Task: estimate the WC result for Be1 Ge1 Li1 Na1 Se4 (I4̄) (remark: doubtful: it includes the strain energy of another functional's geometry).
Answer: mixing enthalpy with respect to I4̄ Na₂BeGeSe₄ and I4̄ Li₂BeGeSe₄ 4.128 meV atom⁻¹